Computed values

Within DFT-PBEsol, the (100) face of Ti3TaW4 [Cmm2] (slab thickness = 7.9 Å) is found to have a surface energy γ of 3.01 J/m^2.
Within r2SCAN+D4, InAl2NP2 [Imm2] (remark: doubtful) is found to have a hole conductivity effective mass (directional harmonic mean) of 0.333 m0.
A Hf substitutional on Nb (4-fold site) in Ba2Nb5O9 [P4/mmm] (with 10% hafnium) was studied in DFT-HSE06, where its near-Fermi-level density of states (DOS, window half-width ≈ 0.4 eV) equals 0.136 states/eV per atom.
Within DFT-r2SCAN, a Cd substitutional on Mg in ordered BaMg1.5Zn0.5 [R-3m] (1 of 12 replaced) is found to have an a of 6.379 Å, a unit cell dimension c of 16.02 Å, a mean distance between the dopant and its 6 nearest neighbours of 3.249 Å and an atomic volume change ΔΩ/Ω0 of -0.856 %.
The (11-20) face of LuLaO2 [R-3m] (slab thickness = 8.4 Å) was studied in DFT-r2SCAN, where its near-Fermi-level density of states (DOS, window half-width ≈ 0.2 eV) equals 0.453 states/eV per atom.
A neutral Cu-on-Ni antisite defect (next to 1 Cu and 11 Ni) in Ni8Cu [I4/mmm] (27-atom supercell, Ni-rich conditions) was studied in SevenNet-0 (machine-learned potential), where its energy of formation equals -0.20 eV.
Within PET-OMat-S (machine-learned potential), Ga substituting for Sn in Ag6SnSb [P4/mmm] (1 in 4) is found to have an energy of substitution of 0.06 eV.
Within DFT-PBEsol, the (110) face of ScHfRhCo [F-43m] (slab thickness = 11.2 Å) is found to have a vacuum work function of 4.11 eV.
Within DFT-r2SCAN, a N substitutional on C (next to 6 Ti) in Ti2W2AlC3 [P-6m2] (with 5.56% nitrogen) is found to have a near-Fermi-level density of states (DOS, window half-width ≈ 0.4 eV) of 0.495 states/eV per atom.
Within DFT (LDA), Na2MoCl5F [Cm] (remark: doubtful: it includes the strain energy of another functional's geometry) is found to have a mixing energy relative to Na2MoF6 and Na2MoCl6 in the P-31m structure of 9.164 meV per atom.
Ba3Ti2O6 [I4/mmm] was studied in SevenNet-l3i5 (machine-learned potential) (remark: without LO-TO splitting), where its ω_max(Γ) equals 526 cm⁻¹.
Sn substituting for In in Hf6PdIn2 [P-62m] (1 in 6) was studied in PET-OMat-S (machine-learned potential), where its energy of substitution equals -0.69 eV.
LaPtAs [I4_1md] was studied in PET-OMat-S (machine-learned potential) (remark: without LO-TO splitting), where its ω_max(Γ) equals 214 cm⁻¹.
Within DFT-PBEsol, ordered Cs0.5Rb0.5Au [Amm2] is found to have a G_Hill of 7.25 GPa, a Hill-averaged Young's modulus of 18.88 GPa, a Poisson's ratio (Voigt–Reuss–Hill average) of 0.302, a longitudinal wave speed cL in a polycrystal of 1.911 km/s, a transverse wave speed cT in a polycrystalline solid of 1.019 km/s and a θD^el of 102.3 K.
The (010) surface of MgPdF4 [Cmmm] (13.3 Å film) was studied in DFT-HSE06, where its vacuum work function equals 6.16 eV.
An atomically thin sheet of TaPtS2Se2 [Cm] (number of layers: 1) was studied in r2SCAN+D3(BJ), where its near-Fermi-level density of states (DOS, window half-width ≈ 0.2 eV) equals 0.648 states/eV per atom.
A Bi substitutional on Se in WSSe [P-6m2] (with 12.5% bismuth) was studied in DFT (LDA) (remark: doubtful), where its net spin magnetization integrated over the cell equals 0.035 μB and its largest single-site spin moment (m_max) equals 0.005 μB.
Within DFT-HSE06, the (10-10) face of Sc3Pd2In3 [P-62m] (slab thickness = 19.2 Å) (remark: doubtful: it includes the strain energy of another functional's geometry) is found to have a surface energy γ of 1.53 J/m^2.
MgIrGe [P-62m] was studied in SevenNet-0 (machine-learned potential), where its single-crystal elastic constant C44 equals 17.63 GPa, its Poisson's ratio (Voigt–Reuss–Hill average) equals 0.407, its longitudinal wave speed cL in a polycrystal equals 4.150 km/s, its transverse wave speed cT in a polycrystalline solid equals 1.641 km/s and its θD^el equals 218.6 K.
The (100) surface of NbSiC2 [Pmn21] (6.3 Å film) was studied in DFT-PBEsol, where its ionisation energy equals 4.26 eV.
Within DFT-r2SCAN, a (100) film of CaMgSb2 (about 9 Å thick ({100} on the underlying tetragonal axes), with Li for the outermost Mg) is found to have a vacuum work function of 3.93 eV.
Al substituting for In (site 1 of 3) in In3NAsSb [Imm2] (1 in 15) was studied in DFT-PBEsol (remark: doubtful: it relaxed to a cell whose proportions differ from the given one's by over 8%), where its near-Fermi-level density of states (DOS, window half-width ≈ 0.4 eV) equals 0.235 states/eV per atom.
Pd6AuCu2Sn3 [Pmmm] was studied in DFT-HSE06, where its near-Fermi-level density of states (DOS, window half-width ≈ 0.4 eV) equals 0.326 states/eV per atom.
A N substitutional on O (next to 1 Fe) in Sr2FeO3Cl [P4/nmm] (with 16.7% nitrogen) was studied in DFT-r2SCAN, where its near-Fermi-level density of states (DOS, window half-width ≈ 0.4 eV) equals 0.175 states/eV per atom, its spin polarization near the Fermi level equals 38.98 %, its net spin magnetization integrated over the cell equals 8.851 μB and its largest single-site spin moment (m_max) equals 3.975 μB.
Within SCAN+rVV10, Ga6Te2Se3S [Cm] is found to have a computed minimum vertical band gap of 1.469 eV.
Within DFT-r2SCAN, Ge3Si3N8 [Cc] is found to have an a of 7.998 Å, a b of 13.85 Å, a unit cell dimension c of 5.766 Å, a density of 4.309 g/cm^3, a mean nearest-neighbour distance of 1.755 Å and a conventional unit-cell parameter β of 90.60 °.
The (010) face of ordered GeS0.5Se0.25Te0.25 [P2_1/m] (slab thickness = 3.9 Å) was studied in DFT-PBEsol, where its ionisation energy equals 4.84 eV.
Within DFT-r2SCAN, ZrRhAs [Pnma] is found to have an a of 6.652 Å, a b of 3.927 Å, a unit cell dimension c of 7.583 Å, a density of 9.022 g/cm^3, a mean nearest-neighbour distance of 2.592 Å and a separation of the closest pair of atoms of 2.504 Å.
Within SevenNet-0 (machine-learned potential), a Bi substitutional on Ir in Cu3Au-type NbIr3 (1 of 24 replaced) is found to have an energy of substitution of 2.74 eV.
A neutral Nb monovacancy in YNbAsO [P4/nmm] (vs. pure elements, 32 atoms/cell) was studied in DFT-PBEsol (remark: doubtful), where its energy of formation equals 1.65 eV.
molybdic oxide-II [P2_1/m] was studied in r2SCAN+rVV10 (remark: doubtful), where its conduction-band effective mass equals 1.07 m0.
Within TM, Re substituting for Pd (site 1 of 2) in D022 TaPd3 [I4/mmm] (1 in 27) (remark: doubtful: it includes the strain energy of another functional's geometry) is found to have an energy of substitution of 1.51 eV.